Calculated properties

We ran r2SCAN+rVV10 on amorphous In0.36Al0.26Ga0.24Sn0.14O1.57 (remark: a learned potential made the glass) and found that its density is 5.635 g/cm³, its Young's modulus is 124 GPa, its mean coordination of the cations is 5.15, its mean bond length is 2.000 Å and its formation energy is -2.19 eV/atom.
We ran a learned potential on amorphous Ge17Si15As10Te58 and found that its density is 4.806 g/cm³, its number density is 29.51 atoms/nm³ and its mean coordination is 2.772.